DFT results

r2SCAN+rVV10 run on Nb3TaSe8 [R-3m, No. 166] (remark: doubtful: it includes the strain energy of another functional's geometry) finished: energy of mixing from TaSe2 and NbSe2 in the R-3m structure = -1.799 meV/atom